Crystal & Symmetry & System & Theory & Remark & Result \\
\hline
NbWSSe3 & P3m1 & P substituting for S, 1 in 4 & PBE & - & density of states within about 0.4 eV of the Fermi energy 0.469 states/eV per atom \\
Sn$_{2}$S$_{2}$TeSe & No. 156 & - & PBE+D3(BJ) & - & density of states within about 0.4 eV of the Fermi energy 0.262 states/eV per atom \\
PtNiAl$_{3}$ & No. 8 & silicon substitutional on aluminum (next to 6 Al, 2 Ni and 3 Pt), -0.5% biaxial strain in the (11$\bar{2}$0) plane, 1/18 doping & PBE & - & density of states within about 0.4 eV of the Fermi energy 0.228 states/eV per atom \\
Ti$_{3}$AlO$_{6}$ & No. 146 & - & PBEsol & - & density of states within about 0.4 eV of the Fermi energy 0.562 states/eV per atom \\
Zr3Ru2WSi3 & Amm2 & - & LDA & - & density of states within about 0.4 eV of the Fermi energy 0.400 states/eV per atom \\
Hf$_{2}$CN & No. 123 & - & PBE & - & density of states within about 0.4 eV of the Fermi energy 0.215 states/eV per atom; Hill shear modulus 199.7 GPa; VRH-averaged elastic modulus E 478.4 GPa; isotropic Poisson ratio (VRH) 0.198; polycrystalline longitudinal elastic wave velocity v$_{l}$ 6.304 km s⁻¹; v$_{t}$ (polycrystal) 3.869 km s⁻¹ \\
Ba$_{2}$IrO$_{4}$ & No. 139 & - & PBEsol & - & density of states within about 0.4 eV of the Fermi energy 0.472 states/eV per atom \\
A15 V$_{3}$Sn & - & lead substitutional on tin, doped with 12.5% lead & PBE & doubtful & density of states within about 0.4 eV of the Fermi energy 1.218 states/eV per atom \\